Computed values

DFT-PBEsol predicts that Rh$_4$YSi$_2$ in Pnma has an intraband plasma frequency Ω$_p$ of 2.2 eV, an rms Fermi velocity of 0.26 ×10⁶ m/s, a DOS at E$_F$ summed over both spin channels of 0.38 per eV per atom, a λ$_{ep}$ of 0.27, a transport EPC parameter of 0.26 and a phonon energy at 50% of the integrated transport EPC strength λ$_{tr}$ of 15 meV. PBEsol + SOC gives W$_3$Ti in Immm an a-axis plasma energy of 6.2 eV, a ħω_p,b of 5.5 eV and a plasma energy along the c axis of 4.6 eV. PBEsol + SOC gives Pt3In7 in Im-3m an intraband plasma frequency Ω$_p$ of 4.4 eV, an rms Fermi velocity of 0.82 ×10⁶ m/s, a DOS at E$_F$ summed over both spin channels of 0.23 per eV per atom, a λ$_{ep}$ of 0.25, a transport EPC parameter of 0.25 and a phonon energy at 50% of the integrated transport EPC strength λ$_{tr}$ of 10 meV. DFT (r2SCAN) gives Al$_4$RhLaSi$_2$ in P4/mmm an intraband plasma frequency Ω$_p$ of 3.8 eV, an rms Fermi velocity of 0.57 ×10⁶ m/s, a DOS at E$_F$ summed over both spin channels of 0.31 per eV per atom, a λ$_{ep}$ of 0.45, a transport EPC parameter of 0.46 and a phonon energy at 50% of the integrated transport EPC strength λ$_{tr}$ of 19 meV. DFT (r2SCAN) predicts that DyAl3 in P63/mmc has an intraband plasma frequency Ω$_p$ of 4.5 eV, an rms Fermi velocity of 0.80 ×10⁶ m/s, a DOS at E$_F$ summed over both spin channels of 0.23 per eV per atom, a λ$_{ep}$ of 0.23, a transport EPC parameter of 0.23 and a phonon energy at 50% of the integrated transport EPC strength λ$_{tr}$ of 22 meV. DFT (r2SCAN) predicts that InMg$_3$Y$_4$ in R-3m has an intraband plasma frequency Ω$_p$ of 2.8 eV, an rms Fermi velocity of 0.30 ×10⁶ m/s, a DOS at E$_F$ summed over both spin channels of 0.89 per eV per atom, a λ$_{ep}$ of 0.29, a transport EPC parameter of 0.34 and a phonon energy at 50% of the integrated transport EPC strength λ$_{tr}$ of 13 meV. DFT-PBEsol predicts that Co$_3$Mn$_3$Si$_2$ in R3m has an ω$_p$ for majority-spin electrons of 1.9 eV, a majority-spin DOS at E$_F$ of 0.59 per eV per atom, a majority-spin electron–phonon coupling constant λ of 0.44 and a majority-spin transport electron-phonon coupling constant of 0.45. DFT (r2SCAN) gives CoCaSi in P4/nmm an intraband plasma frequency Ω$_p$ of 3.8 eV, an rms Fermi velocity of 0.49 ×10⁶ m/s, a DOS at E$_F$ summed over both spin channels of 0.44 per eV per atom, a λ$_{ep}$ of 0.27, a transport EPC parameter of 0.28 and a phonon energy at 50% of the integrated transport EPC strength λ$_{tr}$ of 20 meV.